| Formula | Space group | System | Functional | Remark | Result |
|---|---|---|---|---|---|
| low-density non-crystalline InGaZnO4 (mass density 4.75 g/cm³) | - | O atom (bonded to 1 In and 2 Ga; 3.91 Å from the defect) at interstitial H (charge -1; as a hydroxyl; nearest metals Zn at 2.5 Å, In at 2.6 Å, Zn at 2.6 Å, In at 3.0 Å and Zn at 3.0 Å) | LAK on r2SCAN geometries | such values missed their lab check; a learned potential made the glass; it may ionize in a larger cell; metals trap two of the electrons, and in HSE06 such forms are almost never as stable as charge +1 | ¹⁷O NMR quadrupolar coupling parameter C_Q 4.93 MHz |
| clean ruthenium (0001) surface | - | reaction Ta(NMe2)5 → C10H29N5Ta* + H* (by C-H scission; Ta(NMe2)5 = pentakis(dimethylamido)tantalum) at a full inhibitor layer of aniline (bound by aniline → C6H6N* + ½ H2; 1.9 per nm²), 1.57 nm² supercell, gas pressure 10 Pa | transition-state theory on optB88-vdW//r2SCAN+rVV10 | not checked against measurements; with estimated vibrations | activation energy for reaction out of the adsorbed state from the Arrhenius equation at 250 °C 0.61 eV; common logarithm of the forward reaction rate coefficient (per second, from the adsorbed state) at 250 °C 3.7; log10 of the reaction probability at 250 °C -5.2 |
| bimolecular gas-phase abstraction step O + SiH4 → SiH3 + OH | - | - | ωB97X-D3(BJ) | - | r(O–H) for the bond formed in the second product 0.98 Å; MBO(O–H) for the new bond in the second product 0.99; q(O) (Hirshfeld, second product) -0.17 e |
| fcc copper | - | Ag–vacancy pair moving on the Cu sublattice, path: the lowest for long-range travel | DFT-r2SCAN | the same calculation in PBEsol missed its lab check | minimum eigenvalue of ΔPij = Pij(saddle) − ⟨Pij(ground state)⟩, averaged over orientations, P being the elastic dipole tensor (positive for expansion) -1.2 eV; second-largest eigenvalue of the migration dipole tensor P_sad − ⟨Pgs⟩, ground state averaged over its orientations, positive sign for dilation 0.6 eV; ΔP_max, largest principal elastic dipole of the transition state after subtracting the orientation-averaged ground-state dipole (positive for dilatation of the crystal) 5.9 eV |
| O-transfer step from adsorbed MoO2F2 to the Mo(111) surface, MoO2F2* → MoOF2* + O* | - | - | RPBE//rev-vdW-DF2 | this method puts whole depositions too far uphill | surface reaction energy ΔE, each adsorbate in its own cell 0.00 eV |
| a-HfO2 with an OH site density of 6.7 sites/nm² | - | reaction O-H* + Ru(tmm)(CO)3 → O-Ru(CO)3(tmm·H)* (Ru(tmm)(CO)3 = tricarbonyl(trimethylenemethane)ruthenium) at a full inhibitor layer of (dimethylamino)trimethylsilane (bound by SiMe3(NMe2) + H* → SiC3H9* + C2H7N; 2.5 per nm²), less one molecule per cell,, 1.19 nm² supercell, gas pressure 10 Pa | transition-state theory on ωB97M-V//r2SCAN+rVV10 | not checked against measurements; one patch of a glass that a learned potential made; with estimated vibrations | common logarithm of the forward reaction rate coefficient (per second, from the adsorbed state) at 250 °C -6.1 |
| amorphous SiO2 with 4.1 OH per nm² | - | (2,4-dimethylpentadienyl)(ethylcyclopentadienyl)ruthenium adsorbed on a full inhibitor layer of bis(dimethylamino)dimethylsilane (bound by SiMe2(NMe2)2 + H* → SiC4H12N* + C2H7N; 2.1 per nm²), 1.45 nm² cell | transition-state theory on rev-vdW-DF2//r2SCAN+rVV10 | not checked against measurements; one patch of a glass that a learned potential made; the slab has a lower form; with estimated vibrations | Arrhenius activation energy of molecular desorption at 250 °C 0.65 eV; log10 of the molecular desorption rate constant in s⁻¹ at 150 °C 11.1; log10 of the molecular desorption rate constant in s⁻¹ at 250 °C 12.6 |
| β-Si3N4 | P63/m | interstitial O next to interstitial O, charge 0, C1 symmetry, local vibrational mode: the highest of 2 found about its light atoms, mainly a stretch of N-N | DFT-r2SCAN | further local modes may be missing | fraction of the mode's kinetic energy localized on the defect's N atom 0.54; mode kinetic energy fraction on N at 1.24 Å from the defect's N 0.45; tilt of the defect N atom's oscillation direction away from the c-axis 87 deg |
| gaseous MoO2FCl | - | name: chlorofluorodioxomolybdenum | binary-encounter-Bethe (BEB) theory on Hartree-Fock orbitals with an ωB97M-V threshold | not checked against measurements; Hartree-Fock's electronic state may differ from DFT's | peak total electron-impact ionisation cross-section 9.32 Å²; electron energy at the peak of the ionisation cross section 97 eV |
| a-Al2O3 with F coverage of 7.2 nm⁻² | - | C atom (bonded to O and Co; C-O 1.18 Å, C-Co 1.67 Å) of intact adsorbed CoCp(CO)2, θ = 0.90 nm⁻² | HSE06 ΔSCF on r2SCAN+rVV10 geometries | not checked against measurements; one small patch, and a learned potential made the glass; the surface is metastable, as it has a lower form; a bond of the surface opens | core-level C 1s binding-energy shift (relative to C bonded to O and Co in gaseous CoCp(CO)2) 0.59 eV |
| BeO (beryllium oxide) | No. 186 | I2 stacking fault on (0001), 2% biaxial compressive strain in the plane | DFT-r2SCAN | - | excess volume per unit fault area, ΔV/A 0.006 Å; change in electron potential energy across the fault in the direction of the cation face -0.209 eV |
| MgCl2(10-14) | - | reaction Mg(CO)* + 2 Cl* → Mg vacancy + MgCl2(CO)(g) at a top Mg atom (originally bonded to 5 Cl), 1.56 nm² cell | rev-vdW-DF2//r2SCAN+rVV10 | not checked against measurements | desorption energy (E_des) of the etch product 3.03 eV |